Simulation summary

Si, substitutional molybdenum, charge -1, spin 1/2, about D2d symmetry, nucleus: Si with 4 Si at 2.36 Å, 6.67 Å from the atom with the most spin, mean of 8 alike
functional: PBEsol on HSE06 geometries
remark: the isotropic part lacks core polarization
²⁹Si a_iso: 2.03 MHz
axial spin-dipolar term b of the ²⁹Si A-tensor (A∥ = a_iso + 2b): 0.04 MHz

alpha-quartz SiO2 in P3221, B on Si's site next to Sn on Si's site, charge 0, spin 1/2, about C1 symmetry, nucleus: Si with 4 O at 1.60 to 1.62 Å, 3.44 Å from the atom with the most spin
functional: HSE06 hybrid DFT
remark: the isotropic part lacks core polarization
²⁹Si a_iso: 1.05 MHz
axial spin-dipolar term b of the ²⁹Si A-tensor (A∥ = a_iso + 2b): -0.29 MHz

beta-N₄Si₃, phosphorus on the silicon site, charge -2, spin 1/2, about C1 symmetry, nucleus: Si with 4 N at 1.72 to 1.74 Å, 5.18 Å from the atom with the most spin
functional: HSE06 hybrid DFT
remark: this charge is never the stable one; the isotropic part lacks core polarization
²⁹Si a_iso: -4.86 MHz
axial spin-dipolar term b of the ²⁹Si A-tensor (A∥ = a_iso + 2b): -0.31 MHz

N₂OSi₂ in Cmc2₁, oxygen–silicon divacancy (Va_O–Va_Si), charge 0, spin 1, about C1 symmetry, nucleus: Si with 1 O at 1.63 Å and 3 N at 1.69 to 1.74 Å, 1.69 Å from the atom with the most spin, the higher in isotropic coupling's size of 2 such
functional: HSE06 hybrid DFT
remark: the ground state is unsure; the isotropic part lacks core polarization
²⁹Si a_iso: 15.6 MHz
axial spin-dipolar term b of the ²⁹Si A-tensor (A∥ = a_iso + 2b): -1.04 MHz

4H-CSi, carbon–silicon divacancy (Va_C–Va_Si), 4H polytype, charge -3, spin 1/2, on the hexagonal site of C and the quasi-cubic site of Si, about Cs symmetry, nucleus: Si with 4 C at 1.88 Å, 3.06 Å from the atom with the most spin, mean of 2 alike
functional: HSE06 hybrid DFT
remark: the isotropic part lacks core polarization
²⁹Si a_iso: -24.9 MHz
axial spin-dipolar term b of the ²⁹Si A-tensor (A∥ = a_iso + 2b): -2.20 MHz

HfO₄Si in I4₁/amd, vacant hafnium site, charge +2, spin 1, about C2 symmetry, nucleus: Si with 4 O at 1.57 to 1.72 Å, 3.37 Å from the atom with the most spin, mean of 2 alike
functional: HSE06 hybrid DFT
remark: the state is in doubt; the isotropic part lacks core polarization
²⁹Si a_iso: 0.35 MHz
axial spin-dipolar term b of the ²⁹Si A-tensor (A∥ = a_iso + 2b): -0.21 MHz